Computed values

The Pt-Zn pair (Pt(Si)–Zn(Si)) in Si-I (charge -1, spin 1/2, about Cs symmetry, nucleus: Si with 1 Pt at 2.34 Å and 3 Si at 2.35 to 2.36 Å, 2.34 Å from the atom with the most spin) was studied in DD-PBE0 on HSE06 geometries (remark: sensitive to the k-mesh; rough, as it's sensitive to the k-mesh; the isotropic part lacks core polarization), where its isotropic ²⁹Si hyperfine parameter A_iso equals -74.0 MHz and its axial spin-dipolar term b of the ²⁹Si A-tensor (A∥ = a_iso + 2b) equals -19.7 MHz. Si on Y's site next to Zr on Y's site in cubic Y2O3 (Ia-3) (charge +1, spin 1/2, on the Y site with 6 O at a mean 2.28 Å and the Y site with 6 O at a mean 2.28 Å, about C1 symmetry, nucleus: Si with 4 O at 1.66 to 1.69 Å, part of the defect, 3.84 Å from the atom with the most spin) was studied in DD-PBE0 on HSE06 geometries (remark: this charge is never the stable one; the isotropic part lacks core polarization), where its isotropic ²⁹Si hyperfine parameter A_iso equals -21.4 MHz and its axial spin-dipolar term b of the ²⁹Si A-tensor (A∥ = a_iso + 2b) equals -0.89 MHz. Within r²SCAN on HSE06 geometries, Mo at the Si position (Mo(Si)) in 3C-SiC (F-43m) (3C polytype, charge +1, spin 1/2, about D2d symmetry, nucleus: Si with 4 C at 1.88 to 1.89 Å, 5.34 Å from the atom with the most spin, mean of 8 alike) (remark: the isotropic part lacks core polarization) is found to have an isotropic ²⁹Si hyperfine parameter A_iso of -1.66 MHz and an axial spin-dipolar term b of the ²⁹Si A-tensor (A∥ = a_iso + 2b) of -0.10 MHz. Within PBEsol on HSE06 geometries, the Hf-P pair (Hf(Si)–P(Si)) in α-quartz SiO₂ (P3₂21) (charge 0, spin 1/2, about C1 symmetry, nucleus: Si with 4 O at 1.60 to 1.63 Å, 3.14 Å from the atom with the most spin) (remark: this charge is never the stable one; the isotropic part lacks core polarization) is found to have an isotropic ²⁹Si hyperfine parameter A_iso of -10.2 MHz and an axial spin-dipolar term b of the ²⁹Si A-tensor (A∥ = a_iso + 2b) of -1.99 MHz. Within HSE06, the Al-Al pair (Al(Si)–Al(Si)) in zircon (ZrSiO₄) (charge -1, spin 1/2, about Cs symmetry, nucleus: Si with 4 O at 1.62 to 1.63 Å, 3.55 Å from the atom with the most spin, mean of 2 alike) (remark: this charge is never the stable one; the isotropic part lacks core polarization) is found to have an isotropic ²⁹Si hyperfine parameter A_iso of 1.06 MHz and an axial spin-dipolar term b of the ²⁹Si A-tensor (A∥ = a_iso + 2b) of -0.30 MHz. Hf on Si's site next to P on Si's site in beta-Si3N4 (P63/m) (charge 0, spin 1/2, about C1 symmetry, nucleus: Si with 4 N at 1.68 to 1.76 Å, 2.93 Å from the atom with the most spin) was studied in PBEsol on HSE06 geometries (remark: this charge is never the stable one; the isotropic part lacks core polarization), where its isotropic ²⁹Si hyperfine parameter A_iso equals -4.35 MHz and its axial spin-dipolar term b of the ²⁹Si A-tensor (A∥ = a_iso + 2b) equals -3.83 MHz. The Si-Si pair (Si(Hf)–Si(Hf)) in HfSiO₄ (I4₁/amd) (charge +1, spin 1/2, about C1 symmetry, nucleus: Si with 4 O at 1.59 to 1.68 Å, part of the defect, 3.97 Å from the atom with the most spin) was studied in r²SCAN on HSE06 geometries (remark: the isotropic part lacks core polarization), where its isotropic ²⁹Si hyperfine parameter A_iso equals 0.02 MHz and its axial spin-dipolar term b of the ²⁹Si A-tensor (A∥ = a_iso + 2b) equals -0.20 MHz. Within r²SCAN on HSE06 geometries, the Nb-Si pair (Nb(Hf)–Si(Hf)) in monoclinic HfO₂ (charge -2, spin 1/2, about C1 symmetry, nucleus: Si with 3 O at 1.65 to 1.70 Å, part of the defect, 3.71 Å from the atom with the most spin) (remark: may be spin-contaminated; the isotropic part lacks core polarization) is found to have an isotropic ²⁹Si hyperfine parameter A_iso of 1659 MHz and an axial spin-dipolar term b of the ²⁹Si A-tensor (A∥ = a_iso + 2b) of 59.5 MHz. Within DD-PBE0 on HSE06 geometries, the P-P pair (P(Si)–P(Si)) in Si₂N₂O (Cmc2₁) (charge -1, spin 1/2, about C1 symmetry, nucleus: Si with 1 O at 1.62 Å and 3 N at 1.71 to 1.74 Å, 2.63 Å from the atom with the most spin) (remark: this charge is never the stable one; the isotropic part lacks core polarization) is found to have an isotropic ²⁹Si hyperfine parameter A_iso of -9.28 MHz and an axial spin-dipolar term b of the ²⁹Si A-tensor (A∥ = a_iso + 2b) of -1.18 MHz.